Simulation summary

compound & symmetry & theory & rms displacement along one axis at 298 K (Cs) [Å] & rms displacement along one axis at 298 K (Zn) [Å] & rms displacement along one axis at 298 K (As) [Å] \\
\hline
CsZn4As3 & P4/mmm & r2SCAN & 0.149 & 0.131 & 0.115 \\